| compound | symmetry | system | functional | remark | result |
|---|---|---|---|---|---|
| wurtzite gallium mononitride | - | In-vacancy pair (InGa–VGa), in the lowest form on its migration path | HSE | a rival form or path lies close; not checked against measurements | min eig(Pij), elastic dipole tensor, q = -3, EF − E_VBM = 0 (positive for expansion) 13.3 eV; P2 (principal elastic dipole components ordered P1 ≤ P2 ≤ P3, positive = expansive), q = -3, EF = E_VBM 13.7 eV; highest principal component of the elastic dipole tensor, P_max (charge state -3, Fermi level at the valence band maximum, positive for expansion of the host) 18.3 eV |
| amorphous Ta2O5 layer between (001)-oriented TiN electrodes with an additional 5.2 oxygen atoms per square nanometre | - | Ta atom (bonded to 6 O at 1.90 to 2.15 Å and 1 N at 2.81 Å; 2.7 Å into the amorphous Ta2O5 from the electrode's outer plane) in a stack | r2SCAN ΔSCF | atoms' shifts narrowly missed their lab check; one small model of the interface; the oxide's binding energies are probably too high | Ta 4f binding energy relative to gas-phase TaF5 (solid referenced to the Fermi level, gas to the vacuum level) -10.15 eV |
| YAG (yttrium aluminium garnet) | Ia-3d | Mo interstitial (Mo_i) | HSE | a lower state may be missing; less sure for a partly filled d or f shell; an unsure finite-size correction; the carriers may be the host's own; a charge may not be stable; the host's gap may be too narrow; this method missed its lab check | (5+/6+) defect level above the top of the valence band 0.39 eV; (5+/6+) defect level below the bottom of the conduction band 5.90 eV |
| cadmium(II) telluride (CdTe) | F-43m | in shear on (111) along [11-2], other stresses relaxed | r²SCAN | not checked against measurements; another distortion may set in much earlier | shear strain (engineering) at peak stress 49 % |
| P6₃mc phase of ZnO with 2.08% of its zinc atoms replaced by silicon (8.8×10²⁰ cm⁻³) | - | periodic array of neutral dopants, at the undoped r2SCAN lattice | r²SCAN | not checked against measurements | spin-orbit correction to the Fermi energy measured from the conduction band minimum of the undoped host with rigid bands at the same electron density 0.000 eV |
| amorphous gallium zinc oxide with an atomic Ga:Zn ratio of 5:1 | - | Ga atom (neighbours O at 1.82, 1.90 and 1.93 Å; H at 2.03 Å; nearest metal Ga at 2.87 Å; 1.67 Å from the defect) at an O vacancy holding one H (charge 0; as H on metal; the missing O was bonded to 3 Ga; nearest metals Ga at 1.3 Å, Ga at 1.7 Å, Ga at 2.8 Å, Ga at 3.3 Å and Ga at 3.5 Å) | LAK on r2SCAN geometries | not checked against measurements; a learned potential made the glass; the isotropic part lacks core polarization; this form is never the stable one in HSE06 | ⁶⁹Ga Fermi-contact hyperfine constant 599 MHz; ⁶⁹Ga principal hyperfine coupling (smallest in magnitude) 561 MHz; intermediate-magnitude principal value of the ⁶⁹Ga hyperfine tensor 566 MHz; ⁶⁹Ga hyperfine coupling Azz (largest-magnitude principal value) 668 MHz |
| vapor-phase ligand metathesis of PtCl2(CO)2 with AlI3 giving PtClI(CO)2 and AlClI2 | - | - | ωB97X-D3(BJ) | - | length of the newly formed Pt–I bond in the first product 2.57 Å; Mayer's bond order for the new platinum-iodine bond in the first-listed product 0.82; q_Hirshfeld(Pt) in product 1 0.28 e |
| amorphous In-Ga-Zn-O (In:Ga:Zn = 1:1:4) | - | 12 In atoms, defect-free, quenched sample 2 | r²SCAN | not checked against measurements; a learned potential made the glass | initial-state ΔBE(In 1s), avg. of the 5 atoms bonded to 5 O vs. avg. of all In 0.05 eV; initial-state ΔBE(In 1s), avg. of the 7 atoms bonded to 6 O vs. avg. of all In -0.03 eV |
| single Ir atom on freestanding monolayer 1H-WS2 with an O_S substitutional defect in the upper face | - | where it lands from above | r2SCAN+rVV10 | this method missed its lab check | out-of-plane position relative to the sheet center plane 2.67 Å |
| aqueous conversion of [Sb(C6H6O7)(OH)] (distorted seesaw, singlet, ligand bound by 1 alcohol O and 2 carboxyl O, protonated at carboxyl O ×2) to [Sb(C6H5O7)(H2O)] (seesaw, singlet, ligand bound by 1 alcohol O and 2 carboxyl O, protonated at carboxyl O) | - | balanced by liquid water; ligand, in any protonation state: citrate | r2SCAN-D4/SMD//B3LYP-D4 with no outer waters | not checked against measurements | ΔG° at 25 °C 6.2 kJ/mol |
| SiHI3 adsorbed on Si-terminated Mo5Si3(110) | - | - | rev-vdW-DF2 | this method missed its lab check | adsorption energy (negative values indicate binding) -0.88 eV; formation energy referenced to gas-phase HI, SiH4 and H2 -2.90 eV |
| freestanding WS2 monolayer with adsorbed WF6 | - | coverage 0.72 per nm², intact | RPBE-D3//r2SCAN+rVV10 | not checked against measurements | E_ads (negative for stable adsorption) -0.32 eV |
| SiO2 on Si0.75Ge0.25(001) coherently strained to Si | - | Si dangling bond (backed by two Si and one Ge, a model of the Pb1 centre) near the interface, 1.0 Å into the Si0.75Ge0.25 from interface 1, total charge -1, reaction: Si-H + H in a bond of the channel → bare Si + H2 | r2SCAN + harmonic transition-state theory | one path at one site in one model; the bonds that change differ from those named; the products have a lower arrangement; only H's modes are counted; no tunnelling; the same calculation in HSE06 missed its lab check | hydrogen-to-deuterium isotope effect on the backward reaction rate at 125 °C 3.4; hydrogen-to-deuterium isotope effect on the backward reaction rate at 400 °C 2.5 |
| gas-phase dissociation In(OEt)3⁻ → In(OEt)2 + OEt⁻ | - | - | ωB97M-V//ωB97X-D3(BJ) | not checked against measurements | dissociation energy (T = 0 K) 2.86 eV |
| 4H-SiC | P63mc | interstitial Ni, 4H polytype, charge +1, spin 1/2, about Cs symmetry, nucleus: Ni with 4 C at 1.90 to 2.07 Å and 6 Si at 2.22 to 2.37 Å, part of the defect and with the most spin | DD-PBE0 on HSE06 geometries | transition-metal guests' couplings missed their lab check; much of the isotropic part may be the PAW potential's error; the orbital term is left out, and may be large | isotropic ⁶¹Ni hyperfine interaction 36.0 MHz |
| polar orthorhombic (Pca21) HfO2 with Ba on 6.25% of the cation sites and compensating vacancies on 3.12% of the O sites | - | stress-free, one quasi-random Hf30Ba2O62 cell | r²SCAN | not checked against measurements | isotropic aggregate bulk modulus, (KV + KR)/2 185 GPa; isotropic aggregate shear modulus, (GV + GR)/2 99 GPa |